Crystal; Symmetry; System; Functional; Volume [Å³/atom]
cubic lithium hexahydridoplatinate(IV); Fm-3m; +1% uniaxial deformation along [110]; HSE; 8.3